Computed values

PBEsol run on YScN2 (space group C2/m), (010) surface, 14.9 Å film (remark: doubtful: the gap is so narrow that the bands may be crossed or inverted) finished: computed Eg (direct) = 0.330 eV
HSEsol run on BaScAuTe3 (space group Cmcm), (110) surface, 8.3 Å film finished: computed Eg (direct) = 1.878 eV